Simulation summary

At the LDA level, Pt2CoPdNi4Si4 (I4mm) shows an enthalpy of formation of -0.67 eV per atom.

According to r2SCAN+D3(BJ)-ATM+SOC, Au2Cu2SnSb (I4mm, #107) has an enthalpy of formation of -0.03 eV per atom.

According to LDA, CuAgAl2STe3 (P1, #1) has an enthalpy of formation of -0.41 eV per atom.

According to MACE-MPA-0 (machine-learned potential), BaSr2CaSb2O (I4mm) has an enthalpy of formation of -1.59 eV per atom.

According to HSE06, AlIn2Ga3PAs5 (R3, #146) has an enthalpy of formation of -0.43 eV per atom.

According to PET-MAD-S 1.6 (machine-learned potential), Sc2InN (P63/mmc) has an enthalpy of formation of -1.35 eV per atom.

At the PBEsol level, RhInBi (F-43m) shows an enthalpy of formation of -0.22 eV per atom.

At the PBEsol level, CrMo3B4 (Cm, #8) shows an enthalpy of formation of -0.53 eV per atom.

According to SevenNet-0+D3(BJ) (machine-learned potential), an atomically thin sheet of Hf2Zr3S7Se3 (Cm, #8) (1 monolayer) has an enthalpy of formation of -1.45 eV per atom.

At the PBEsol level, Mg3CdSc6Ag2 (I4mm, #107) shows an enthalpy of formation of -0.17 eV per atom.

According to SCAN+rVV10, an atomically thin sheet of Ga6Te2Se3S (Cm, #8) (1 monolayer) (remark: doubtful: it includes the strain energy of another functional's geometry) has an enthalpy of formation of -0.46 eV per atom.

According to MACE-MPA-0 (machine-learned potential), Ti2CrIr (P4/mmm, #123) has an enthalpy of formation of -0.54 eV per atom.

According to HSE06, MgLa2SiO6 (I4/m, #87) has an enthalpy of formation of -3.33 eV per atom.

According to HSE06, Sr5SnSe6 (C2/m) (remark: doubtful: it includes the strain energy of another functional's geometry) has an enthalpy of formation of -1.94 eV per atom.

At the PBEsol level, Ba2N2F (C2/c, #15) shows an enthalpy of formation of -1.63 eV per atom.

According to HSE06, V2MoGe2 (P4/mbm, #127) has an enthalpy of formation of -0.20 eV per atom.

At the r2SCAN level, Cu4CrFeSn2S8 (I-4m2, #119) shows an enthalpy of formation of -0.49 eV per atom.

At the HSE06 level, SrMg3Cu (P21/m, #11) (remark: doubtful: it includes the strain energy of another functional's geometry) shows an enthalpy of formation of -0.05 eV per atom.

According to r2SCAN+D3(BJ), BaMg2O3 (Immm) (remark: doubtful: it includes the strain energy of another functional's geometry) has an enthalpy of formation of -2.97 eV per atom.

According to r2SCAN+D3(BJ)-ATM, BaAgF5 (P-1) (remark: doubtful: it includes the strain energy of another functional's geometry) has an enthalpy of formation of -2.54 eV per atom.

According to r2SCAN+D3(BJ), Sc5Ag4Al (P4/mmm, #123) has an enthalpy of formation of -0.33 eV per atom.

At the r2SCAN level, Mn6Fe3Co2Ge (Cmmm) (remark: doubtful: it includes the strain energy of another functional's geometry) shows an enthalpy of formation of 0.02 eV per atom.

At the r2SCAN level, PdNi3GeSi (P3m1) shows an enthalpy of formation of -0.36 eV per atom.

According to LDA, In2SnSe (I-42d, #122) (remark: doubtful: it includes the strain energy of another functional's geometry) has an enthalpy of formation of -0.17 eV per atom.